First-principles data

Crystal; Functional; Formation energy (reference: atom in c-Si) [eV]; Reaction energy ΔE for the diffusion step [eV]
As hopping along Si⁰-Si²⁺-O at a Si(001)/SiO2 interface, model A (entry 4: Si-Si 2.37 Å, Si-O-Si 126°) at -3.5% strain; PET-MAD (a learned potential); 3.20; 1.16